{"compound": "zircon-type hafnium silicate", "system": "complex of substitutional titanium on the hafnium site and substitutional boron on the silicon site (TiHf–BSi), charge 0, spin 1/2, about Cs symmetry, nucleus: O with 1 Si at 1.62 Å, 1 Hf at 2.09 Å and 1 Ti at 2.26 Å, 2.67 Å from the atom with the most spin, mean of 2 alike", "method": "HSE06 hybrid DFT", "remark": "a lower, rearranged state exists", "principal ¹⁷O hyperfine value (smallest in size) [MHz]": -0.73, "principal ¹⁷O hyperfine value (middle in size) [MHz]": -0.91, "principal ¹⁷O hyperfine value (largest in size) [MHz]": -9.93, "core-polarization part of the isotropic ¹⁷O hyperfine coupling [MHz]": 2.22}
{"compound": "low quartz SiO2(0001) with 9.7 F per square nanometre", "system": "etch step (*O)SiF3 + Cl(g) → *O• + SiClF3(g) (Cl• breaking the last Si-O back bond, from the Si side; once the site has reacted with 1 HF), surface unit cell of 1.44 nm²", "method": "transition-state theory on HSE06-D3(BJ)//r2SCAN+rVV10", "remark": "this method missed its lab check on barriers; semilocal DFT tends to lower or remove radicals' barriers", "log10 of the rate constant of crossing the barrier in s⁻¹ (from the adsorbed state, 25 °C)": -15.0, "log10 of the rate constant of crossing the barrier in s⁻¹ (from the adsorbed state, 250 °C)": -3.4}
{"compound": "gas-phase oxidative addition of SiH2Cl2 to the acetylacetonate complex Rh(C2H4)2(acac), yielding RhH(SiHCl2)(C2H4)2(acac)", "system": "acac: acetylacetonate", "method": "r2SCAN-D4//ωB97X-D3(BJ)", "remark": "the same calculation in ωB97M-V missed its lab check on transition metals' reaction enthalpies; a species has a lower, rearranged form", "reaction enthalpy at 298 K [kJ/mol]": -38.3}
{"compound": "glassy Zn2SiO4", "system": "reaction Zn-O + H2 → Zn-H + H-O of one molecule with one Zn-O bond, at one 3.36 Å bond picked for a low transition state, with the attacked Zn bonded to 3 O, and the leaving O to 1 Si and 2 Zn at angles of 65°, 113° and 139° to the bond, at the transition state", "method": "r2SCAN+rVV10", "remark": "a learned potential made the glass; other bonds change too; reducing the cations instead may be far more favourable; the attacked bond doesn't fully break; a higher saddle may lie on the way", "imaginary wavenumber with the rest of the glass held still [cm-1]": 495, "distance from the attacked Zn to the leaving O [Å]": 3.05, "distance from the attacked Zn to the molecule's attacking H [Å]": 1.71, "distance from the molecule's attacking H to the transferred H [Å]": 0.97, "distance from the leaving O to the transferred H [Å]": 1.31}
{"compound": "the gas-phase dissociative ionization e⁻ + CoEt(CO)4 → CoEt(CO)3 + CO⁺ + 2 e⁻", "method": "B2GP-PLYP-D3(BJ)//ωB97X-D3(BJ)", "remark": "not checked against measurements", "thermochemical threshold energy at 0 K [eV]": 15.16}
{"compound": "GaEt3 adsorbed on fluorinated β-Ga2O3(010), with 2.9 terminal F and 8.7 bridging F per nm²", "system": "coverage 0.73 per nm², intact", "method": "r2SCAN+rVV10", "remark": "the surface is metastable, as it has a lower form; at best metastable, as a reacted form is lower in r2SCAN+rVV10", "deformation energy of the surface [eV]": 0.49, "deformation energy of the adsorbate [eV]": 0.38, "interaction energy of the deformed adsorbate and surface [eV]": -2.26, "nonlocal dispersion term of the adsorption energy [eV]": -0.57}
{"compound": "amorphous In-Ga-Zn oxide (In:Ga:Zn = 3:1:1)", "system": "In atom (bonded to 5 O; 3.57 Å from the defect) at interstitial H (charge -1; as H on metal; nearest metals Ga at 1.8 Å, In at 1.9 Å, Zn at 3.0 Å, In at 3.4 Å and In at 3.4 Å)", "method": "HSE06 on r2SCAN geometries", "remark": "such values missed their lab check, which had only other elements; a learned potential made the glass; usually not the lowest form at this charge", "quadrupole coupling C_Q of ¹¹⁵In [MHz]": -231}
{"compound": "ordered Hf0.5Zr0.5O2", "space_group": "Pc", "system": "complex of substitutional carbon on the oxygen site and substitutional carbon on the oxygen site (CO–CO), polar orthorhombic phase, Hf and Zr in alternate (001) planes, charge +1, spin 1/2, on the O site with 2 Hf and 2 Zr at a mean 2.19 Å and the O site with 2 Hf and 2 Zr at a mean 2.19 Å, about C1 symmetry, nucleus: C with 1 C at 1.30 Å, 2 Zr at 2.27 to 2.32 Å and 2 Hf at 2.52 to 2.89 Å, part of the defect, 1.3 Å from the atom with the most spin", "method": "PBEsol on HSE06 geometries", "remark": "this charge is never the stable one", "isotropic ¹³C hyperfine coupling a [MHz]": -5.54, "axial ¹³C hyperfine coupling b (A∥ = a + 2b) [MHz]": 18.5, "net spin on the atom (in its Voronoi cell) [electrons]": 0.212}
{"compound": "bare AlN (10-10) substrate", "system": "Cl atom (bonded to N of the surface) of reacted Cl2 (split into Cl (on Al) and Cl (on N)), coverage 1.08 × 10¹⁴ cm⁻²", "method": "r2SCAN ΔSCF on r2SCAN+rVV10 geometries", "remark": "its lab check passed, but had no case like this; other products may be lower; less sure, as electrons probably drifted into a level that the hole pulls down", "core-level Cl 2p3/2 binding energy (from the vacuum level of the adsorbate-free surface, calibrated to one measured line) [eV]": 205.54}
{"compound": "tetragonal germanium dioxide", "system": "substitutional technetium on the germanium site (TcGe), net spin moment: 1 μB for charge +2, 2 μB for charge +1", "method": "r2SCAN meta-GGA", "remark": "such values missed their lab check", "relaxation energy (charge +2, from the geometry of charge +1) [eV]": 0.65, "Huang Rhys factor (charge +2, from the geometry of charge +1)": 8.5, "effective phonon energy (charge +2, along the +2/+1 configuration coordinate) [meV]": 66, "relaxation energy (charge +1, from the geometry of charge +2) [eV]": 0.69, "Huang Rhys factor (charge +1, from the geometry of charge +2)": 8.9, "effective phonon energy (charge +1, along the +2/+1 configuration coordinate) [meV]": 69}
{"compound": "pristine Al(111) slab", "system": "band of the Al-F stretch of F bonded to Al and Mo (mixed with the Mo-F stretch of F bonded to Mo; the higher in wavenumber of 2 such; one mode per cell) at the reacting site after the step MoF6 → MoF5* + F*, 1.1 nm² supercell", "method": "r2SCAN+rVV10", "remark": "the product may have lower forms", "mean length of the stretching bonds [Å]": 1.759, "Cartesian force constant between the bond's two atoms (along the bond) [eV/Å²]": 13.4}
{"compound": "HF2⁻-mediated Si–O bond scission in the SiO2 model cluster Si(OSiH3)F2-OSiH3 in water", "system": "+1 explicit H2O, [etchant] = 1 M, associative route", "method": "PBE0-D3(BJ)/SMD//B3LYP-D4", "remark": "this method missed its lab check; with so few waters the separated reactants lie too high, so the etchant seems too reactive", "Gibbs energy of the reactant complex relative to the separated reactants (25 °C) [kJ/mol]": 26.4, "Gibbs energy of the first transition state relative to the separated reactants (Si-F forms, 25 °C) [kJ/mol]": 29.3, "Gibbs energy of the first intermediate relative to the separated reactants (adduct, 25 °C) [kJ/mol]": 7.5, "Gibbs energy of the second transition state relative to the separated reactants (Si-O forms, 25 °C) [kJ/mol]": 35.9, "Gibbs energy of the second intermediate relative to the separated reactants (adduct, 25 °C) [kJ/mol]": 37.1, "Gibbs energy of the third transition state relative to the separated reactants (Si-O breaks and 2 H transfers, 25 °C) [kJ/mol]": 49.1}
{"compound": "Si(110) covered with hydrogen except at the reacting site", "system": "band of the antisymmetric deformation of CH3 bonded to Si (2 modes per cell) at the reacting site after the step SiH3CH3(g) → SiH3* + CH3* (at two bonded surface atoms (bare Si and bare Si)), 1.3 nm² supercell", "method": "r2SCAN+rVV10", "remark": "the product may have lower forms", "harmonic wavenumber (intensity-weighted mean) [cm-1]": 1432, "harmonic wavenumber with D in place of H [cm-1]": 1034}
{"compound": "oxygen vacancy occupied by two hydrogen atoms in low-density amorphous InGaZnO4 (4.75 g/cm³)", "method": "HSE06 hybrid DFT", "remark": "a learned potential made the glass; not checked against measurements", "standard deviation over sites of the lowest single-hop barrier (charge 0, H moves among the metals) [eV]": 0.25}
{"compound": "vapor-phase abstraction reaction of AlH(CH3)2 with oxygen atoms producing AlH(CH2)(CH3) and OH", "method": "PW6B95-D3(BJ)//ωB97X-D3(BJ)", "remark": "the same calculation in ωB97M-V missed its lab check on activation energies; the saddle lies below the separated products", "activation enthalpy at 298 K (from separated reactants, triplet path) [kJ/mol]": -111.6}
{"compound": "wurtzite GaN", "space_group": "P63mc", "system": "Fe on Ga's site next to P on N's site, charge 0, C3v symmetry, local vibrational mode: the highest of 2, 2-fold degenerate, in a phonon gap", "method": "HSE06 at r2SCAN's lattice", "remark": "its lab check passed, but had no case like this", "harmonic wavenumber [cm-1]": 462}
{"compound": "SiH3SiH2 adsorbed on Co/Si-terminated CoSi(100) precovered with 3.4 CH2CHCH2 per nm²", "system": "1.17 nm² cell", "method": "rev-vdW-DF2", "remark": "the layer rearranges into a higher form than its reference, and a lower one may exist", "net Bader charge on the adsorbate [e]": -0.03, "work function change on adsorption [eV]": 0.35, "highest harmonic wavenumber of the adsorbate [cm-1]": 2125}
{"compound": "glassy GeSe2", "system": "reaction Ge-Se + HBr → Ge-Br + H-Se of one molecule with one Ge-Se bond, local geometry of one site selected for a low transition state: Ge–Se 2.39 Å, Ge–Se–Ge 103°, 4 Se nearest neighbours at the attacked Ge, 2 Ge at the leaving Se", "method": "PBE0-D3(BJ) on r2SCAN+rVV10 geometries", "remark": "barely checked against measurements; a learned potential made the glass; probably about 0.2 eV too low, to judge by coupled cluster on molecules; the highest of 3 saddles; a higher saddle may lie on the way; counted from a lower form of the glass", "transition-state energy (relative to the free gas and the empty glass) [eV]": 0.21}
{"compound": "hydroxylated monoclinic HfO2(001) surface (7.6 bridging OH/nm²)", "system": "O atom (bonded to C, and to Hf of the surface) of intact adsorbed HCOOH, coverage 0.95 × 10¹⁴ cm⁻²", "method": "HSE06 ΔSCF on r2SCAN+rVV10 geometries", "remark": "its lab check passed, but had no case like this; at best metastable, as a reacted form is lower", "core-level O 1s binding energy (from the vacuum level of the adsorbate-free surface, calibrated to one measured line) [eV]": 538.20, "core-level O 1s binding-energy shift (relative to the substrate's own line) [eV]": 2.89}
{"compound": "RuSi (ruthenium monosilicide)", "space_group": "Pm-3m", "system": "interstitial cadmium (Cd_i)", "method": "PBEsol on r2SCAN geometries", "remark": "not checked against measurements; it pushes an atom of Si off its site", "solution energy (against bulk Cd) [eV]": 8.09}
{"compound": "P on W's site in amorphous Ru46W28N26", "system": "mean over sites", "method": "PBEsol on r2SCAN geometries", "remark": "not checked against measurements; a learned potential made the glass; only 2 sites gave a value; sites were chosen for an easy hop of the host's atom", "barrier to hop into a neighbouring W vacancy [eV]": 1.57}
{"compound": "dissociation of adsorbed AlH(CH3)2 into adsorbed Al(CH3)2 and H on Al/Ir-terminated IrAl(110) with 3.9 preadsorbed Al atoms per nm²", "system": "1.02 nm² surface supercell", "method": "RPBE//rev-vdW-DF2", "remark": "this method puts whole depositions too far uphill; it may split as it lands", "reaction energy (each species adsorbed separately) [eV]": -0.48}
{"compound": "a-InGaZnO (In:Ga:Zn = 3:2:1)", "system": "12 Zn atoms, melt-quench model no. 5, without defects", "method": "r2SCAN meta-GGA", "remark": "not checked against measurements; a learned potential made the glass", "mean initial-state Zn 1s binding-energy shift (of the 6 bonded to 4 O, relative to the mean of all) [eV]": -0.01, "mean initial-state Zn 1s binding-energy shift (of the 5 bonded to 5 O, relative to the mean of all) [eV]": 0.02}
{"compound": "O vacancy near the interface in Hf0.5Zr0.5O2/SiO2/Si(001)", "system": "2.2 Å into the amorphous SiO2 from interface 4, the lower (001) face of Si against SiO2, at a site bonded to 2 Si, Fermi level at the VBM of Si, against O2 molecules", "method": "HSE06 hybrid DFT", "remark": "one site in one model; not checked against measurements", "formation energy (charge +1) [eV]": 5.50, "formation energy (charge 0) [eV]": 5.11}